crystal	symmetry	theory	remark	formation energy [eV atom⁻¹]
YScN2	Pmmm	hybrid DFT (HSE06)	doubtful: it includes the strain energy of another functional's geometry	-1.95